r²SCAN+U predicts that Rb3MnO3 in P2_1/c, #14 has a rms displacement along one axis at 0 K (Rb) of 0.051 Å, a rms displacement along one axis at 0 K (Mn) of 0.044 Å and a rms displacement along one axis at 0 K (O) of 0.067 Å.
r²SCAN + SOC predicts that In3AsTeSe2 in Cm, #8 (remark: The undoped crystal's own electrons and holes change the coefficient by 10 μV/K or more up to 10¹⁹ per cm³ at 900 K, and the second set's often at heavier doping and lower temperature too. Those values hang on the gap, and on giving electrons and holes the same relaxation time. r2SCAN usually makes a gap too narrow. HSE06 gives these bands a gap of 1.10 eV) has a undoped Seebeck coefficient with scattering by density of states (600 K) of -565 μV/K and a undoped Seebeck coefficient with scattering by density of states (900 K) of -364 μV/K.
r2SCAN predicts that ordered TiGe0.25Si1.75 in I2_12_12_1, #24 (calculated at 300 K) has a frequency below which heat is carried (50%) of 83 cm-1 and a frequency below which heat is carried (90%) of 219 cm-1.
r2SCAN gives Mn2Fe3Al3 in Immm, #71 a percent change of axes for 1 percent of volume (a) of 0.35, a percent change of axes for 1 percent of volume (b) of 0.36 and a percent change of axes for 1 percent of volume (c) of 0.28.